Simulation summary

RPBE//r2SCAN+rVV10 gives the reaction Hf* + 4 F* + 3 SiI4(g) → Hf vacancy + HfFI3(g) + 3 SiFI3(g) at a top Hf atom (originally bonded to 6 F) on amorphous HfF4 model (lateral cell area of 1.39 nm²) (remark: r2SCAN+rVV10 missed its lab check on which materials etch; one site of one small amorphous model) an overall ΔE per removed atom of 0.36 eV. PBEsol on r2SCAN+rVV10 geometries predicts that perovskite SrTiO3 with 1 Ga for Ti and 1 Ta for Ti in 4 formula units (lowest arrangement found, stress-free, space group P4, pseudocubic axes a ≤ b ≤ c) (remark: not checked against measurements) has an average oxygen Born charge along a of -2.91 e, an average Born dynamical charge of O along b of -2.91 e and an average Born effective charge of O along the c axis of -2.90 e. ωB97M-V//ωB97X-D3(BJ) predicts that the gas-phase dissociative ionization e⁻ + Ru(CO)3(NMe3) → Ru(CO)2(NMe3) + CO⁺ + 2 e⁻ (remark: not checked against measurements) has a thermochemical reaction threshold ΔE(0 K) of 15.75 eV. rev-vdW-DF2 predicts that N2 adsorbed on the Si-terminated CoSi2(111) surface precovered with 16.1 Si atoms/nm² (simulation cell of 1.12 nm² in the surface plane) has a nitrogen–nitrogen bond length in the adsorbate of 1.10 Å. rev-vdW-DF2 gives AlF2I(ads) → AlF2(ads) + I(ads) on IrAl(110) with mixed Al/Ir termination (remark: DFT didn't follow the whole path) an Al–I distance in the transition state, breaking bond of 3.02 Å, a magnitude of the TS imaginary frequency with the slab atoms held fixed of 35 1/cm, a Q_ads^TS (Bader, net) of 0.09 e and a zero-point vibrational energy correction to the forward reaction barrier of -0.01 eV. r²SCAN gives an extra Y atom in hydrogenated amorphous silicon nitride (SiN:H) with 20% H (charge +3, mean over cells' lowest sites) (remark: this method missed its lab check; the glass is a bond-switching model) a nearest-neighbor distance of Y of 2.35 Å. r2SCAN-D4//ωB97X-D3(BJ) predicts that gaseous MoCl2(CO) (name: carbonyldichloromolybdenum) (remark: not checked against measurements; a ground state's spin is unsure) has a vertical ionization energy of 8.57 eV, an IP_ad of 8.14 eV, a vertical electron affinity of 2.15 eV and an AEA of 2.50 eV. scalar-relativistic CCSD(T) predicts that a pair of neutral K and I atoms in vacuum (lowest unrestricted SCF solution located) (remark: unlike r2SCAN's) has a Nα − Nβ at R = 1.3 Å of 0.00. r2SCAN on r2SCAN+rVV10 geometries gives a C atom (bonded to 2 H, C and As; one of 3 alike) of gaseous triethylarsine (AsEt3) (isolated molecule) a ground-state q_Bader(C) of -0.25 e and a final-state partial charge on C from Bader analysis, including the charge of the core hole of -1.14 e. PBEsol on rescaled r2SCAN geometries predicts that a free-standing 1.77 nm thick (001) film of NbAs in I41md (12 atomic layers, unlike faces with the top one Nb-terminated, with 8.3 H atoms/nm² adsorbed in an ordered layer on the top face, 300 K, current along the more conductive in-plane <100> axis) (remark: not checked against measurements; functionals differ widely on its moments) has a ballistic-limit G/W (chemical potential shift Δμ = -0.2 eV) of 10.0 G₀/nm, a ballistic-limit G/W (chemical potential shift Δμ = -0.1 eV) of 10.3 G₀/nm, a ballistic-limit G/W (chemical potential shift Δμ = +0.1 eV) of 5.55 G₀/nm and a ballistic-limit G/W (chemical potential shift Δμ = +0.2 eV) of 3.70 G₀/nm. rev-vdW-DF2 gives *AlH(CH3)2 decomposition to *AlH(CH3) + *CH3 over the Al-terminated (100) facet of RuAl already covered by 22.3 Ru adatoms per nm² (simulation cell of 1.07 nm² in the surface plane) (remark: this method missed its lab check on clean surfaces' barriers; a bond is so stretched that an adsorbate may be little more than its pieces; the program warned about an electronic state; an adsorbed state may be short-lived; it may split as it lands; the barrier may be far too high, as the path may not begin at the reactant's lowest pose; the layer is metastable; further bonds break past the saddle) a forward activation barrier from the adsorbed reactant of 0.34 eV. BEEF-vdW on rev-vdW-DF2 geometries gives an ordered monolayer of the amine C4H11N (R-NH2 → RNH2*, R = butyl) on Ru(0001) (clean surface) (remark: this kind of calculation missed its lab check) a packing density with the lowest energy per molecule among 3.97, 4.54 and 5.29 of 4.54 molecules/nm². r2SCAN+rVV10 predicts that the band of the antisymmetric C-H stretch of CH3 bonded to N (4 modes per cell) at the reacting site after the step SiMe3(NMe2) → SiMe3* + NMe2* on bare AlN(10-10) (lateral cell size 0.9 nm²) (remark: the product may have lower forms) has a ⟨d⟩ of the stretching bonds of 1.103 Å and a longitudinal Cartesian force constant between the bonded atoms of 26.8 eV/Å². RPBE at r2SCAN's lattice gives Sn on Ge's site next to interstitial H in zinc-blende SiGe in F-43m (an ordered alloy, charge -1, C3v symmetry, local vibrational mode: the highest of 4, mainly a stretch of Si-H) (remark: the cell may be too small; rough, as the stretch pulls hard on its neighbours) a harmonic frequency calculated in the 64-atom host supercell with one k-point of 1452 1/cm. RPBE ΔSCF on r2SCAN+rVV10 geometries predicts that a surface Al atom (bonded to 6 Al, and to N of the adsorbate; 0.5 Å above the adsorbate-free surface's top heavy atom) beside the adsorbed product of the step Hf(NMe2)4 → Hf(NMe2)3* + NMe2* on adsorbate-free Al (111) facet (adsorbed at a surface density of 0.91 × 10¹⁴ per cm²) (remark: its lab check passed, but had no case like this; the product may have lower forms) has an Al 2p3/2 binding energy (referenced to the Fermi level, calibrated to one measured line) of 73.05 eV and a XPS chemical shift of Al 2p3/2 from the substrate component of 0.40 eV. ωB97M-V//ωB97X-D3(BJ) predicts that the gas-phase dissociative electron attachment e⁻ + TeHMe → TeMe⁻ + H (remark: not checked against measurements) has a thermochemical reaction threshold ΔE(0 K) of 1.03 eV. LAK ΔSCF on r2SCAN geometries gives a Ga atom (neighbours O at 1.83, 1.84 and 1.84 Å; H at 1.60 Å; nearest metal Zn at 2.94 Å; 1.6 Å from the defect) at an O vacancy holding one H (charge -1; as H on metal; the missing O was bonded to 1 Ga and 3 Zn; nearest metals Ga at 1.7 Å, Zn at 1.8 Å, Zn at 2.1 Å, Ga at 3.7 Å and In at 3.7 Å) in low-density a-InGaZnO4 (ρ = 4.75 g/cm³) (remark: not checked against measurements; a learned potential made the glass; it may ionize in a larger cell; metals trap two of the electrons, and in HSE06 such forms are almost never as stable as charge +1; without the cell's charged background, about 0.2 eV higher per unit of positive charge) a Ga 2p core-level binding energy shift relative to the Ga average in the defect-free film of 0.07 eV. rev-vdW-DF2 with spin-orbit coupling predicts that a 5-layer stack of MoS2 in AbA CaC AbA CaC AcA stacking (atomic planes listed from the bottom, A/B/C for anions and a/b/c for cations) (remark: not checked against measurements) has a conduction band edge at a fraction 0.53 of the path from Γ to K with respect to the vacuum level above the slab of -4.578 eV, a CBM weight on layer 1 from the bottom of 6 %, a CBM weight on layer 2 from the bottom of 23 %, a CBM weight on layer 3 from the bottom of 24 %, a CBM weight on layer 4 from the bottom of 33 % and a CBM weight on layer 5 from the bottom of 13 %. HSE06 + Boltzmann transport with a constant mean free path predicts that tetragonal LaI2 (lanthanum diiodide) in I4/mmm, No. 139 (r²SCAN geometry) (remark: not checked against measurements; without dispersion, so weakly bound layers or chains may lie too far apart) has a relative resistivity change in a transverse magnetic field (orbital effect, averaged over three axes, B times mean free path of 100 T nm) of 0.26 %, a relative resistivity change in a transverse magnetic field (orbital effect, averaged over three axes, B times mean free path of 1000 T nm) of 16 %, an orbital LMR at B × MFP = 100 T nm (mean of three axes) of 0.26 % and an orbital LMR at B × MFP = 1000 T nm (mean of three axes) of 16 %. rev-vdW-DF2 predicts that one V atom on a free-standing trigonal-prismatic (1H) NbS2 monolayer lacking one S atom in the upper face and the S atom directly beneath it (remark: the same calculation in r2SCAN+rVV10 missed its lab check) has a transition-state energy relative to the isolated atom, for passage through the sheet of -3.34 eV, an energy relative to bulk V at the transition state for passing through of 2.23 eV and an energy change from an adatom on the pristine sheet to the transition state for crossing the sheet of 2.58 eV. DD-RSH-CAM predicts that interstitial K in cubic Y2O3 in Ia-3 (remark: this charge state isn't settled) has a minimum K–O interatomic distance in charge state -1 of 2.44 Å. r²SCAN predicts that a Zn atom (with a share of the trapped electrons; neighbours O at 1.88, 2.03 and 2.26 Å; nearest metal Zn at 2.45 Å; 1.56 Å from the defect) at an O vacancy (charge 0; the missing O was bonded to 1 In and 3 Zn; nearest metals Zn at 1.5 Å, Zn at 1.6 Å, In at 2.0 Å, Zn at 3.1 Å and Ga at 3.6 Å) in amorphous 2:1:2 indium-gallium-zinc oxide (remark: a learned potential made the glass) has a defect-induced increase in the s-electron population of the atom's sphere of 0.05. r²SCAN predicts that an O atom (bonded to 2 Ga and 2 Zn; to 2 Ga and 1 Zn without the defect; 3.34 Å from the defect) at interstitial H (charge +1; as a hydroxyl; nearest metals Zn at 2.4 Å, Ga at 2.6 Å, Ga at 2.6 Å, Zn at 2.8 Å and Zn at 2.8 Å) in a-Ga-Zn-O (cation ratio Ga:Zn = 5:1) (remark: such values missed their lab check; a learned potential made the glass) has a ¹⁷O quadrupolar coupling constant C_Q of -1.85 MHz and a quadrupolar asymmetry parameter ηQ of 0.66. B2GP-PLYP-D3(BJ)//ωB97X-D3(BJ) predicts that the gas-phase electron-impact dissociative ionization e + CF3CH=CHF → CF3CHCH⁺ + F + 2e (parent molecule: (E)-1,3,3,3-tetrafluoropropene) (remark: this method's mean absolute error is over its lab check's limit) has a thermochemical reaction threshold ΔE(0 K) of 14.54 eV.